Simulation summary

Crystal	Space group	Case	Method	Result
Hg<sub>5</sub>Se<sub>4</sub>Te	R3m	ε_[0001] = +2.4%, uniaxial	DFT (LDA)	E(ε) − E(0) 2.684 meV per atom; uniaxial tensile stress (negative in compression) 1.232 GPa
LiIrTe<sub>2</sub>	P-3m1	[11-20], [1-100] shear strain component = +2.25%	PET-OMAD-S (machine-learned potential)	E(ε) − E(0) 1.402 meV per atom; shear stress component 0.955 GPa
CaAlGa3O7	P1	+1% uniaxial strain along [010]	DFT-r2SCAN	E(ε) − E(0) 0.272 meV per atom; uniaxial tensile stress (negative in compression) 0.722 GPa
Ta<sub>2</sub>Se<sub>3</sub>	P2<sub>1</sub>/m	(100) plane strained biaxially by -1.2%	MACE-MPA-0 (machine-learned potential)	E(ε) − E(0) 2.828 meV per atom; average in-plane normal stress (+ tensile, − compressive) -1.862 GPa
15R-zinc monosulfide	-	(0001) plane strained biaxially by +1.6%	DFT-r2SCAN	E(ε) − E(0) 4.882 meV per atom; average in-plane normal stress (+ tensile, − compressive) 2.443 GPa
VNi<sub>5</sub>	C2/m	ε_[001] = +1%, uniaxial	PET-OMat-S (machine-learned potential)	E(ε) − E(0) 0.776 meV per atom; uniaxial tensile stress (negative in compression) 2.243 GPa
In<sub>3</sub>GaP<sub>3</sub>As	Pm	(001) biaxial strain, ε<sub>∥</sub> = -2.25%, ε<sub>⊥</sub> = 0	DFT-PBEsol	E(ε) − E(0) 13.04 meV per atom; average in-plane normal stress (+ tensile, − compressive) -3.951 GPa
gamma-TiCu	P4/nmm	+2.4% biaxial strain in the (100) plane, other dimensions held	EAM (force field)	E(ε) − E(0) 11.11 meV per atom; average in-plane normal stress (+ tensile, − compressive) 4.614 GPa
yttrium oxytelluride	I4/mmm	(110) plane strained biaxially by -1.6%	DFT-PBEsol	E(ε) − E(0) 5.711 meV per atom; average in-plane normal stress (+ tensile, − compressive) -3.031 GPa
Ba<sub>2</sub>SrCu<sub>3</sub>O<sub>6</sub>	C2/m	(100) plane strained biaxially by +1.6%	PET-OMAD-S (machine-learned potential)	E(ε) − E(0) 4.944 meV per atom; average in-plane normal stress (+ tensile, − compressive) 3.427 GPa
Ag<sub>2</sub>CdSiS<sub>4</sub>	Pmn2<sub>1</sub>	(010) plane strained biaxially by -1.2%	DFT-r2SCAN	E(ε) − E(0) 1.375 meV per atom; average in-plane normal stress (+ tensile, − compressive) -0.812 GPa
β-beryllium monoxide	-	(100) plane strained biaxially by +2.4%	DFT-PBEsol	E(ε) − E(0) 10.07 meV per atom; average in-plane normal stress (+ tensile, − compressive) 9.494 GPa
AgAuAl2O4	P-6m2	+3% uniaxial strain along [0001], other dimensions held	PET-OMat-S (machine-learned potential)	E(ε) − E(0) 13.24 meV per atom; uniaxial tensile stress (negative in compression) 11.72 GPa
boron nitride	Fmm2	[001], [100] shear strain component = +2.25%	DFT (LDA)	E(ε) − E(0) 4.827 meV per atom; shear stress component 7.842 GPa
Sr<sub>2</sub>Ca<sub>2</sub>Mg<sub>2</sub>AsP<sub>3</sub>	Cm	[001], [010] shear strain component = +2.25%	DFT-r2SCAN	E(ε) − E(0) 1.606 meV per atom; shear stress component 0.905 GPa
Sr<sub>2</sub>HfPtO<sub>6</sub>	C2/m	(001) plane strained biaxially by +3%	SevenNet-l3i5 (machine-learned potential)	E(ε) − E(0) 16.84 meV per atom; average in-plane normal stress (+ tensile, − compressive) 6.756 GPa
Ge5Si3	R3m	+1.2% uniaxial strain along [11-20]	Tersoff (force field)	E(ε) − E(0) 1.403 meV per atom; uniaxial tensile stress (negative in compression) 1.739 GPa
yttrium digermanate	C2/m	(001) plane strained biaxially by -1%	CHGNet 0.3.0+D3(BJ) (machine-learned potential)	E(ε) − E(0) 1.123 meV per atom; average in-plane normal stress (+ tensile, − compressive) -1.241 GPa
In<sub>2</sub>AlP<sub>2</sub>As	P3m1	(0001) plane strained biaxially by -1.5%	DFT-PBEsol	E(ε) − E(0) 5.168 meV per atom; average in-plane normal stress (+ tensile, − compressive) -2.270 GPa
Lu2PbI2	R-3m	-1.5% biaxial strain in the (0001) plane	BEEF-vdW	E(ε) − E(0) 3.521 meV per atom; average in-plane normal stress (+ tensile, − compressive) -0.884 GPa
strontium carbonate	R3m	ε_[0001] = +1.5%, uniaxial	SCAN	E(ε) − E(0) 0.090 meV per atom; uniaxial tensile stress (negative in compression) 0.628 GPa
Ag<sub>2</sub>GeS<sub>2</sub>Te	Cmc2<sub>1</sub>	[010], [001] shear strain component = +1.5%	DFT-PBEsol	E(ε) − E(0) 0.251 meV per atom; shear stress component 0.220 GPa
Au<sub>2</sub>BrI	P-42<sub>1</sub>m	ε_[110] = -0.5%, uniaxial	rVV10	E(ε) − E(0) 0.046 meV per atom; uniaxial tensile stress (negative in compression) -0.097 GPa
15R-carborundum	-	(11-20) plane strained biaxially by +1.6%	non-SCC DFTB (tight binding)	E(ε) − E(0) 7.709 meV per atom; average in-plane normal stress (+ tensile, − compressive) 6.800 GPa
Pb2Sn2Se2STe	Cm	+1% biaxial strain in the (001) plane	DFT-PBEsol	E(ε) − E(0) 1.543 meV per atom; average in-plane normal stress (+ tensile, − compressive) 0.881 GPa
Ca<sub>4</sub>ZnO<sub>5</sub>	I4	[001], [110] shear strain component = +3.6%	rigid-ion Morse (force field)	E(ε) − E(0) 2.627 meV per atom; shear stress component 1.821 GPa
beta-cristobalite silicon(IV) oxide	I-42d	(100) plane strained biaxially by +1.5%	DFT-PBEsol	E(ε) − E(0) 1.810 meV per atom; average in-plane normal stress (+ tensile, − compressive) 1.392 GPa
TaPt	P4/nmm	+3% biaxial strain in the (100) plane, other dimensions held	EAM (force field)	E(ε) − E(0) 37.20 meV per atom; average in-plane normal stress (+ tensile, − compressive) 11.03 GPa
Bi<sub>4</sub>O<sub>7</sub>	P-1	(100) biaxial strain, ε<sub>∥</sub> = +3%, ε<sub>⊥</sub> = 0	SevenNet-l3i5 (machine-learned potential)	E(ε) − E(0) 15.20 meV per atom; average in-plane normal stress (+ tensile, − compressive) 4.504 GPa
InSbS<sub>3</sub>	C2/m	(100) biaxial strain, ε<sub>∥</sub> = +1%, ε<sub>⊥</sub> = 0	r2SCAN+D3(BJ)	E(ε) − E(0) 1.810 meV per atom; average in-plane normal stress (+ tensile, − compressive) 1.167 GPa
fluorite ceric oxide	-	(001) plane strained biaxially by +1%	LAK	E(ε) − E(0) 2.774 meV per atom; average in-plane normal stress (+ tensile, − compressive) 3.813 GPa
Al<sub>4</sub>P<sub>2</sub>AsSb	Amm2	(001) plane strained biaxially by +1.5%	DFT-PBEsol	E(ε) − E(0) 3.366 meV per atom; average in-plane normal stress (+ tensile, − compressive) 1.547 GPa